DFT results

1. BeTe(110)/CdSiAs2(110): r2SCAN+rVV10 work of separation 1.24 J/m², shortest distance across 2.19 Å, interface dipole 0.00 eV